First-principles data

Pb3SnTe4 (space group C2/m), +0.5% biaxial strain in the (001) plane / r2SCAN / electron effective mass 0.15 m_0
Ga2Al4P3Sb3 (space group P-4m2), -3.6% biaxial strain in the (001) plane / r2SCAN / electron effective mass 0.28 m_0
CuV2O6 (space group P-1), -1% uniaxial strain along [001] / HISS (remark: doubtful) / electron effective mass 2.32 m_0
BaSrPb2Se4 (space group P2/m) / optB88-vdW / electron effective mass 0.23 m_0